Computed values

As dangling bond (backed by one As, one Ga and one In) with added NH$_{2}$ near the interface of Al$_{2}$O$_{3}$ on As-terminated In$_{0.5}$Ga$_{0.5}$As(001), depth 0.9 Å in the In$_{0.5}$Ga$_{0.5}$As, upper As-terminated (001) face against Al$_{2}$O$_{3}$, interface 1 by HSE06 hybrid DFT (remark: one site in one model; the carrier is trapped on other atoms nearby; the site was built around H, so may be tight; a lower structure may be missing; the passivant also bonds to other atoms; its depth differs with its charge; not checked against measurements) -> binding energy of NH$_{2}$ at the defect relative to a free NH$_{2}$ radical (positive if bound), same charge 0 before and after 2.84 eV, binding energy (positive if bound) relative to a free NH$_{2}$ radical, Fermi level at the VBM of In$_{0.5}$Ga$_{0.5}$As 2.84 eV
a Si dangling bond (backed by three C) with added NH2 near the interface of nitrided SiO2 on the polar faces of 4H-SiC, 0.7 Å into the 4H-SiC from interface 1, the Si face, (0001), of 4H-SiC against nitrided SiO2 by HISS (remark: one site in one model; the site was built around H, so may be tight; a lower structure may be missing; its depth differs with its charge; not checked against measurements) -> binding energy of NH$_{2}$ at the defect relative to a free NH$_{2}$ radical (positive if bound), same charge 0 before and after 4.56 eV, binding energy (positive if bound) relative to a free NH2 radical (Fermi level at the VBM of 4H-SiC) 2.74 eV, binding energy (positive if bound) relative to a free NH2 radical (Fermi level at mid-gap of 4H-SiC) 4.56 eV, binding energy (positive if bound) relative to a free NH2 radical (Fermi level at the CBM of 4H-SiC) 4.20 eV